DFT results

With PBEsol, we obtain for Hg$_{5}$AuCu$_{2}$ [I4/mmm, No. 139] (remark: doubtful: the cell and its end members may not have kept one structure) an Au$_{3}$Cu–Hg$_{3}$Cu mixing energy (Pm-3m endmembers as reference) of 3.446 meV/atom.

Calculations on Hg$_{2}$AuCu [P4/mmm, No. 123] with RPA@r2SCAN (remark: doubtful: the cell and its end members may not have kept one structure) yield an Au$_{3}$Cu–Hg$_{3}$Cu mixing energy (Pm-3m endmembers as reference) of -0.791 meV/atom.